DFT results

amorphous-phase SrTiO3, reaction Ti-O + HF → Ti-F + H-O of one molecule with one Ti-O bond, at one 1.84 Å bond picked for a low product, with the attacked Ti bonded to 5 O, and the leaving O to 1 Ti and 4 Sr at angles of 89°, 95°, 105° and 159° to the bond, before the molecule comes
functional: r2SCAN+rVV10
remark: a learned potential made the glass
attacked-Ti Bader charge: 2.22 e
QTAIM charge of the leaving O atom: -1.30 e